Compound, Space group, Functional, Result
In5AlP6, "P-31m, No. 162", r²SCAN, cell volume per atom 20.3 Å^3/atom
WNbSe2Te2, "P3m1, No. 156", r2SCAN+rVV10, lowest ω_opt(Γ) (< 0 if imaginary) 20.16 1/cm